First-principles data

When O interstitial near the amorphous HfO2/amorphous In3GaZn2O8 interface (0.5 Å into amorphous In3GaZn2O8 from interface 2, bonded to 1 Hf + 1 O + 2 Zn at charge 0 and to 2 Hf + 1 Zn at charge -2) is calculated with HSE06 (remark: one site in one model; a metastable level; includes a wider rearrangement of the stack; the defect moves or rebonds away from this site; this method missed its lab check), the (-1/-2) charge transition level above the VBM of amorphous In3GaZn2O8 is 1.05 eV, the trap depth below the conduction band of amorphous In3GaZn2O8, -1/-2 transition is 1.21 eV, the (-1/-2) charge transition level above the VBM of amorphous HfO2 is 1.03 eV and the trap depth below the conduction band of amorphous HfO2, -1/-2 transition is 4.52 eV.